* amorphous TiO2 with 4.1 OH per nm², reaction [C5H7O2]* + TiCl4 → Cl* + [C5H7O2]TiCl3* at a full inhibitor layer of acetylacetone (enol) (bound by Hacac + OH* → C5H7O2* + H2O; 2.0 per nm²), less one molecule per cell,, 1.46 nm² cell, gas at 10 Pa: transition-state theory on HSE06-D3(BJ)//r2SCAN+rVV10 (remark: not checked against measurements; from a constrained structure, not a true saddle; one patch of a glass that a learned potential made; the product can fall back, so it assumes a further step that takes 1 s; with estimated vibrations) log10 of the site-normalised net rate (s⁻¹) at 150 °C, parallel reactions not considered -5.9, log10 of the site-normalised net rate (s⁻¹) at 250 °C, parallel reactions not considered -6.0, log10 of the site-normalised net rate (s⁻¹) at 350 °C, parallel reactions not considered -7.1
* bare Cu(111), reaction C4H11O3Si* + H2O → Si(nBu)(OH)3 + OH* at a full inhibitor layer of butyltrihydroxysilane (bound by Si(nBu)(OH)3 → SiC4H11O3* + ½ H2; 5.4 per nm²), 1.48 nm² cell, gas at 10 Pa: transition-state theory on r2SCAN+rVV10 (remark: this method missed its lab check on layers' densities and losses) Arrhenius activation energy of the gaseous product's desorption step, 250 °C 1.17 eV, log10(A_des / s⁻¹) for the gaseous product at 250 °C 21.3, log10 of the rate coefficient for desorption of the gaseous product in s⁻¹ at 250 °C 10.1